First-principles data

When the Mg-Pt-Ga compound Mg<sub>3</sub>Pt<sub>17</sub>Ga<sub>4</sub> [I4/mmm] is calculated with r2SCAN, the bulk modulus is 213 GPa. When the (110) face of tungsten germanide W<sub>5</sub>Ge<sub>3</sub> [I4/mcm] is calculated with r2SCAN, the surface energy is 1.5 J/m2.